First-principles data

the aqueous half-reaction [CuF2(H2O)4] + e⁻ ⇌ [CuF2(H2O)2]⁻ + 2 H2O / ωB97M-V/SMD//B3LYP-D4 with 12 explicit outer waters (remark: the method's mean absolute error on like measurements is 0.19 V; a structure keeps a stray imaginary mode) / standard reduction potential E° versus the standard hydrogen electrode 0.01 V
aqueous half-reaction [SnF2(H2O)4]²⁺ + 2 e⁻ ⇌ [SnF2(H2O)] + 3 H2O / PBE0-D3(BJ)/SMD//B3LYP-D4 with no outer waters and a literature proton hydration energy (remark: the same calculation in ωB97M-V/SMD missed its lab check; the method's mean absolute error on like measurements is 0.38 V) / standard reduction potential E° versus the standard hydrogen electrode 0.83 V
the aqueous half-reaction [MoOF4(H2O)] + H⁺ + e⁻ ⇌ [MoOF3(HF)(H2O)] / ωB97M-V/SMD//B3LYP-D4 with no outer waters (remark: this method missed its lab check; the method's mean absolute error on like measurements is 0.49 V) / standard reduction potential E° versus the standard hydrogen electrode 0.47 V
aqueous half-reaction [RuO3(OH)(H2O)]⁻ + H2O + 2 H⁺ + 2 e⁻ ⇌ [Ru(OH)5(H2O)]⁻ / PBE0-D3(BJ)/SMD//B3LYP-D4 with no outer waters (remark: the same calculation in ωB97M-V/SMD missed its lab check; the method's mean absolute error on like measurements is 0.38 V) / standard reduction potential E° versus the standard hydrogen electrode 0.87 V
aqueous half-reaction [MoOF2(OH)2]⁻ + H2O + e⁻ ⇌ [MoF2(OH)4]²⁻ / r2SCAN-D4/SMD//B3LYP-D4 with no outer waters and a literature proton hydration energy (remark: the same calculation in ωB97M-V/SMD missed its lab check; the method's mean absolute error on like measurements is 0.26 V) / standard reduction potential E° versus the standard hydrogen electrode -1.57 V
the aqueous half-reaction [MoO2(OH)2(H2O)] + H⁺ + e⁻ ⇌ [MoO(OH)3(H2O)] / ωB97M-V/SMD//B3LYP-D4 with 12 explicit outer waters (remark: the method's mean absolute error on like measurements is 0.19 V) / standard reduction potential E° versus the standard hydrogen electrode 0.40 V
aqueous half-reaction [CoF4(H2O)2]⁻ + e⁻ ⇌ [CoF4]²⁻ + 2 H2O / r2SCAN-D4/SMD//B3LYP-D4 with no outer waters and a literature proton hydration energy (remark: the same calculation in ωB97M-V/SMD missed its lab check; the method's mean absolute error on like measurements is 0.26 V) / standard reduction potential E° versus the standard hydrogen electrode 0.50 V
aqueous half-reaction [TiCl2(H2O)4]²⁺ + e⁻ ⇌ [TiCl2(H2O)4]⁺ / ωB97M-V/SMD//B3LYP-D4 with 12 explicit outer waters (remark: the method's mean absolute error on like measurements is 0.19 V) / standard reduction potential E° versus the standard hydrogen electrode 1.08 V
2H⁺/2e⁻ reduction of [SnCl3(OH)2(H2O)]⁻ to [SnCl3]⁻ and 3 H2O in water / r2SCAN-D4/SMD//B3LYP-D4 with no outer waters (remark: the same calculation in ωB97M-V/SMD missed its lab check; the method's mean absolute error on like measurements is 0.26 V) / standard reduction potential E° versus the standard hydrogen electrode 0.38 V
the aqueous half-reaction [Ru(C6H4O2)(H2O)4]⁺ + e⁻ ⇌ [Ru(C6H4O2)(H2O)4], ligand, in any protonation state: catecholate / ωB97M-V/SMD//B3LYP-D4 with no outer waters and a literature proton hydration energy (remark: this method missed its lab check; the method's mean absolute error on like measurements is 0.49 V) / standard reduction potential E° versus the standard hydrogen electrode -0.05 V
aqueous half-reaction [Sn(C6H4O2)(OH)2(H2O)2] + 2 H⁺ + 2 e⁻ ⇌ [Sn(C6H4O2)(H2O)2] + 2 H2O, ligand, in any protonation state: catecholate / PBE0-D3(BJ)/SMD//B3LYP-D4 with no outer waters (remark: the same calculation in ωB97M-V/SMD missed its lab check; the method's mean absolute error on like measurements is 0.38 V) / standard reduction potential E° versus the standard hydrogen electrode 0.39 V
the aqueous half-reaction [Cu(HS)(H2O)4]⁺ + e⁻ ⇌ [Cu(HS)(H2O)] + 3 H2O, ligand, in any protonation state: sulfide / PBE0-D3(BJ)/SMD//B3LYP-D4 with no outer waters and a literature proton hydration energy (remark: the same calculation in ωB97M-V/SMD missed its lab check; the method's mean absolute error on like measurements is 0.38 V) / standard reduction potential E° versus the standard hydrogen electrode 0.75 V
aqueous half-reaction [Cu(C5H7NO4)(H2O)3] + e⁻ ⇌ [Cu(C5H7NO4)(H2O)]⁻ + 2 H2O, ligand, in any protonation state: L-glutamate / PBE0-D3(BJ)/SMD//B3LYP-D4 with 12 explicit outer waters (remark: the method's mean absolute error on like measurements is 0.19 V) / standard reduction potential E° versus the standard hydrogen electrode 0.21 V
the aqueous half-reaction [FeCl(H2O)5]²⁺ + e⁻ ⇌ [FeCl(H2O)5]⁺ / PBE0-D3(BJ)/SMD//B3LYP-D4 with no outer waters and a literature proton hydration energy (remark: the same calculation in ωB97M-V/SMD missed its lab check; the method's mean absolute error on like measurements is 0.38 V) / standard reduction potential E° versus the standard hydrogen electrode 1.23 V
aqueous half-reaction [MoOCl(OH)2(H2O)2] + e⁻ ⇌ [MoCl(OH)4(H2O)]⁻ / r2SCAN-D4/SMD//B3LYP-D4 with 12 explicit outer waters (remark: the method's mean absolute error on like measurements is 0.30 V) / standard reduction potential E° versus the standard hydrogen electrode -0.62 V
aqueous half-reaction [Ce(OH)4(H2O)2] + H⁺ + e⁻ ⇌ [Ce(OH)3(H2O)3] / ωB97M-V/SMD//B3LYP-D4 with 12 explicit outer waters (remark: the method's mean absolute error on like measurements is 0.19 V) / standard reduction potential E° versus the standard hydrogen electrode 1.49 V